Simulation summary

Task: estimate the r2SCAN on HSE06 geometries result for zinc at the aluminum position complexed with zirconium at the aluminum position in w-aluminum nitride (charge +1, spin 1/2, about Cs symmetry, nucleus: N with 4 Al at 1.89 Å, 2.92 Å from the atom with the most spin, mean of 2 alike) (remark: in a test radical the isotropic part was over 25% off the all-electron value).
Answer: isotropic hyperfine parameter A_iso of ¹⁴N 3.53 MHz and axial part b of the ¹⁴N hyperfine interaction (A∥ = a_iso + 2b) 2.74 MHz

Task: estimate the DFT-HSE06 result for beryllium at the gallium position complexed with manganese at the gallium position in hexagonal gallium(III) nitride (charge -1, spin 2, about Cs symmetry, nucleus: N with 1 Be at 1.83 Å, 1 Mn at 1.92 Å and 2 Ga at 1.97 Å, 1.92 Å from the atom with the most spin).
Answer: isotropic hyperfine parameter A_iso of ¹⁴N -3.31 MHz, axial part b of the ¹⁴N hyperfine interaction (A∥ = a_iso + 2b) -2.20 MHz, ∫(ρ↑ − ρ↓) dV over the atom's Voronoi cell -0.102 electrons, Ns↑ − Ns↓ in the atom's PAW sphere -0.007 electrons and site-projected net spin of p character (PAW sphere) -0.090 electrons